First-principles data

| Formula | Symmetry | Functional | Remark | Energy of formation [eV/atom] |
|---|---|---|---|---|
| orthorhombic Sc2Co4BCSi2 | Amm2 | DFT-HSE06 | - | -0.4 |
| L13 Pt3Cu | - | MACE-MPA-0 (machine-learned potential) | - | -0.1 |
| trigonal SrLaPd2P2 | P-3m1 | vdW-DF3-opt2 | - | -1.2 |
| orthorhombic W5Pb | Cmmm | DFT-HSE06 | - | 0.6 |
| cubic Cs2HgSe | Fm-3m | DFT-HSE06 | - | -0.8 |
| cubic Cu3PSe4 | P-43m | DFT-r2SCAN | - | -0.2 |
| tetragonal HfTaCu | P4/nmm | DFT-PBEsol | - | 0.1 |
| tetragonal VNi | P4/mmm | RPA@r2SCAN | - | -0.2 |
| orthorhombic YAuC2 | Amm2 | SCAN | doubtful: it includes the strain energy of another functional's geometry | 0.1 |
| hexagonal Mg5Zn | P-62m | LAK | - | 0.0 |
| tetragonal Ta4N3 | I4/mmm | DFT-HSE06 | - | -1.0 |
| orthorhombic RbAgH2I4 | I222 | vdW-DF3-opt2 | - | -0.6 |
| ZnGeSb | P-3m1 | DFT (LDA) | - | 0.1 |
| trigonal Zr2TiVN4 | P3m1 | DFT-PBEsol | - | -1.6 |
| rhombohedral In3B2P2As3 | R3m | r2SCAN+D3(BJ)-ATM+SOC | - | 0.1 |
| MgLaIrGe2 | I-4m2 | DFT-PBEsol | - | -0.7 |
| cubic CuGaAl | F-43m | DFT-r2SCAN | - | -0.2 |
| monoclinic GaAl3Sb3As | Pm | DFT-PBEsol | - | -0.2 |
| hexagonal Cd2MgS3 | P6_3mc | DFT-HSE06 | doubtful: it includes the strain energy of another functional's geometry | -1.0 |
| orthorhombic Na2GeBr4 | Cmmm | revTPSS | - | -1.3 |
| Ta2Nb2AsP3 | Cm | DFT-r2SCAN | - | -1.0 |
| tetragonal TiPtAu | P4/nmm | DFT (LDA) | - | -0.8 |
| monoclinic InB3N4 | Pm | RPA@r2SCAN | - | -0.5 |
| Ca2NiN2 | I4/mmm | DFT-PBEsol | doubtful: it relaxed to a cell whose proportions differ from the given one's by over 8% | -0.7 |
| tetragonal TlInTeS4 | I-4 | DFT-r2SCAN | - | -0.3 |
| trigonal VMn3In2C2 | P3m1 | DFT (LDA) | doubtful: it includes the strain energy of another functional's geometry | 0.0 |
| trigonal CuAsSe | P-3m1 | r2SCAN+D3(BJ) | - | -0.1 |
| tetragonal TiRu3C2N2 | I4/mmm | DFT-HSE06 | doubtful: it includes the strain energy of another functional's geometry | 0.3 |
| tetragonal BeCdSn2Sb4 | I-42m | AM05 | doubtful: it includes the strain energy of another functional's geometry | 0.0 |
| trigonal MoTa4NbC6 | P3m1 | DFT-r2SCAN | - | -0.6 |
| ZrPtIn | F-43m | DFT-r2SCAN | - | -0.9 |
| trigonal LaZrPt2Ge2 | P-3m1 | SevenNet-l3i5 (machine-learned potential) | - | -1.0 |